Compound	Symmetry	Case	Functional	Remark	Result
extra Co atom in ordinary-density amorphous SiO2 built by bond switching	-	charge q = +1, average of all cells	HSE06 on r2SCAN geometries	not checked against measurements; the glass is a bond-switching model	barrier to migrate 10 Å from its lowest site 0.81 eV
reaction Mo((CH3)3CN)2(N(CH3)2)2* → Mo((CH3)3CN)2(CH3NCH2)(N(CH3)2)* + H* on Mo(321) precovered with 5.4 Si per nm²	-	supercell area of 1.67 nm²	harmonic transition-state theory on optB88-vdW//rev-vdW-DF2	the same calculation in rev-vdW-DF2 missed its lab check on clean surfaces' barriers; may be too fast, as any rise to the separated fragments isn't counted	log10 of the forward rate constant in s⁻¹ (200 °C) 8.6; log10 of the forward rate constant in s⁻¹ (300 °C) 9.5; log10 of the forward rate constant in s⁻¹ (400 °C) 10.2; log10 of the reaction probability per collision from the gas (300 °C) 0.0
interstitial H at the interface between SiO2 and Si0.5Ge0.5(001) strained to the Si lattice	-	0.4 Å into the amorphous SiO2 from interface 2, bonded to 1 Si at charge +1, bonded to 1 Si at charge -1, Fermi level at the VBM of Si0.5Ge0.5, against H2 molecules	DFT-HSE06	one site in one model; not checked against measurements	formation energy (charge -1) 1.75 eV
tungsten at a Σ5 (001) twist grain boundary in face-centered cubic iridium	-	substituted for Ir, areal solute concentration 2.71 atoms/nm²	LAK + Landauer transport	the same calculation in r2SCAN missed its lab check on pure metals' clean boundaries; may not be converged	specific resistance added to the clean boundary's 0.136 fΩ m²; specific resistance 0.759 fΩ m²; mean electron reflection probability 60.2 %; Landauer conductance per area 0.7928 ×10¹⁵ S/m²
conversion of WF6(g) + 3/4 Si2H6(g) into W(s) + 3/2 SiF4(g) + 9/4 H2(g)	-	-	ωB97M(2) with measured sublimation enthalpies	the same calculation in ωB97M-V missed its lab check	reaction enthalpy at 298 K -5.94 eV
reaction Si2H6* → 2 SiH3* on Ru/Si-terminated CsCl-type RuSi(110) precovered with 14.4 Si per nm²	-	supercell area of 0.97 nm²	harmonic transition-state theory on rev-vdW-DF2	this method missed its lab check on clean surfaces' barriers; the surface itself rearranges	log10 of the forward rate constant in s⁻¹ (200 °C) 0.0; log10 of the forward rate constant in s⁻¹ (300 °C) 2.0; log10 of the forward rate constant in s⁻¹ (400 °C) 3.5; log10 of the backward rate constant in s⁻¹ (300 °C, per site at unit coverages) -3.3; log10 of the reaction probability per collision from the gas (300 °C) -10.1
P21/c monoclinic phase of Hf0.25Zr0.75O2 with La dopants at 6.25% of cation sites and charge-neutralizing O vacancies at 1.56% of sites	-	0 GPa, Zr23Hf7La2O63 quasirandom supercell, single configuration	r2SCAN+rVV10	-	effective coordination number of O 3.4; mean bond length of O 2.145 Å
CaF2	Fm-3m	interstitial H next to interstitial H, charge 0, D3d symmetry, local vibrational mode: the 2nd highest of 3, mainly a rattling of the whole H2 molecule, 2-fold degenerate	DFT-r2SCAN	-	harmonic wavenumber 721 cm-1; harmonic wavenumber (from the fewer displacements used to compare functionals) 727 cm-1; harmonic wavenumber (D in place of H at both of the defect's H) 524 cm-1
In-Ga-Zn oxide (amorphous, 3:1:2 metal atomic ratio)	-	O atom (neighbours Ga at 1.86 Å (which has 4 O), Ga at 1.89 Å (4 O), Ga at 1.98 Å (3 O); 3.29 Å from the defect) at an O vacancy (charge 0; the missing O was bonded to 2 In, 1 Ga and 1 Zn; nearest metals In at 1.7 Å, Ga at 1.8 Å, In at 2.7 Å, Zn at 2.7 Å and Ga at 3.6 Å)	r2SCAN ΔSCF	not checked against measurements; a learned potential made the glass	core-level O 1s binding-energy shift (relative to its element's mean in the defect-free film) 0.72 eV
diamond cubic silicon	Fd-3m	substitutional S adjacent to substitutional S, charge +1, spin 1/2, about D3d symmetry, nucleus: Si with 1 S at 2.30 Å and 3 Si at 2.33 to 2.36 Å, with the most spin, mean of 6 alike	DD-PBE0 on HSE06 geometries	probably depends on the cell's size; sensitive to the k-mesh; the isotropic part lacks core polarization	isotropic ²⁹Si hyperfine coupling a -14.3 MHz; axial ²⁹Si hyperfine coupling b (A∥ = a + 2b) -4.80 MHz
In-Ga-Zn oxide (amorphous, 10:1:1 metal atomic ratio)	-	In atom (bonded to 6 O; 2.82 Å from the defect) at interstitial H (charge -1; as a hydroxyl; nearest metals In at 2.6 Å, In at 2.6 Å, In at 2.8 Å, In at 2.9 Å and Zn at 2.9 Å)	DFT-r2SCAN	not checked against measurements; a learned potential made the glass; metals trap two of the electrons, and in HSE06 such forms are almost never as stable as charge +1; includes a lasting rearrangement of the glass; without the cell's charged background, about 0.2 eV higher per unit of positive charge; with the core hole its sign may differ	initial-state In 1s binding-energy shift (relative to its element's mean in the defect-free film) 0.23 eV; initial-state In 1s binding-energy shift (relative to the same atom without the defect) 0.14 eV
bare Nb(110) following nitrogen adsorption, 13.0 × 10¹⁴ cm⁻² N added	-	reaction N(g) → N(surface), 0.92 nm² supercell	r2SCAN+rVV10	this method missed its lab check; a rebuilt layer, which a real surface needn't reach	mean reaction energy (from zero up to this coverage) -7.67 eV
atomic Rh adsorbed on Rh(100)	-	-	r2SCAN+rVV10//rev-vdW-DF2	the same calculation in rev-vdW-DF2 missed its lab check	formation energy (against Rh(s)) 0.84 eV
a-In-Ga-O (cation ratio In:Ga = 2:1)	-	48 In atoms, defect-free, melt-quenched sample 6	DFT-r2SCAN	such values missed their lab check, which had only other elements; a learned potential made the glass	mean size of the quadrupole coupling C_Q of ¹¹⁵In (over all) 205 MHz; mean size of the quadrupole coupling C_Q of ¹¹⁵In (over the 20 bonded to 5 O) 206 MHz; mean size of the quadrupole coupling C_Q of ¹¹⁵In (over the 26 bonded to 6 O) 206 MHz
In-Ga-Zn oxide (amorphous, 3:2:1 metal atomic ratio)	-	In atom (neighbours O at 2.07, 2.10, 2.11, 2.11 and 2.26 Å; nearest metal Ga at 2.91 Å; 2.33 Å from the defect) at an O vacancy (charge +2; the missing O was bonded to 4 In; nearest metals In at 2.3 Å, In at 2.5 Å, In at 2.6 Å, In at 2.9 Å and In at 3.2 Å)	DFT-r2SCAN	such values missed their lab check, which had only other elements; a learned potential made the glass	quadrupole coupling C_Q of ¹¹⁵In 211 MHz; field-gradient asymmetry η 0.77
aqueous-phase Si-N cleavage by HF + HCl in Si(NH2)F2-N(SiH3)2 (SiN cluster model)	-	explicit solvation by 3 extra waters, 1 molar etchant in preassociated form, associative channel	r2SCAN-D4/SMD//B3LYP-D4	this method missed its lab check	Gibbs energy of the fourth intermediate relative to the separated reactants (adduct, 25 °C) -75.2 kJ/mol; Gibbs energy of the product complex relative to the separated reactants (25 °C) -84.4 kJ/mol